Computed values

The (11-22) surface plane of Tm5MgIn3 [P63/mcm, No. 193] was studied in r²SCAN, where its electron work function equals 3.65 eV. Within r²SCAN, the (105) surface of PrCo2Ge2 [I4/mmm] (no spin) is found to have an electron work function of 3.52 eV. Within r2SCAN+rVV10, the (112) surface of Au6InAl2 [I4/mmm] is found to have an electron work function of 4.71 eV. The (001) surface plane of Sc3CoC4 [Immm, No. 71] was studied in r2SCAN+rVV10, where its electron work function equals 2.18 eV. The (01-18) surface of Ho4Se3 [R-3m] was studied in r2SCAN+rVV10, where its electron work function equals 2.89 eV. The (111) surface of NbCuAl2 [P4/mmm] was studied in r²SCAN, where its electron work function equals 4.53 eV. The (111) surface plane of Hf4NiGe4 [Pnma, No. 62] (treated as non-magnetic) was studied in PBEsol, where its electron work function equals 4.21 eV. The (0001) surface of Mg2TiIr3 [P-3m1] was studied in r²SCAN, where its electron work function equals 3.98 eV. The (10-12) surface of Nb2Ni3Ga [P63/mmc] was studied in r²SCAN, where its electron work function equals 4.01 eV. Within r²SCAN, the (110) surface plane of Ru3Ir5 [I-4m2, No. 119] is found to have an electron work function of 4.77 eV. The (311) surface plane of τ-boride Ti3Ni20B6 (treated as non-magnetic) was studied in r²SCAN, where its electron work function equals 4.83 eV. The (11-21) surface plane of Sc2NbB6 [P6/mmm, No. 191] was studied in r²SCAN, where its electron work function equals 4.02 eV. The (211) surface plane of TaV3C2 [Imma, No. 74] was studied in r²SCAN, where its electron work function equals 3.54 eV. Within r²SCAN, the (310) surface plane of Nb4CoSi [P4/mcc, No. 124] (treated as non-magnetic) is found to have an electron work function of 4.06 eV. Within r²SCAN, the (102) surface plane of α-V2C is found to have an electron work function of 4.72 eV. Within r²SCAN, the (01-12) surface of Y3MnCo8 [R-3m] is found to have an electron work function of 3.47 eV.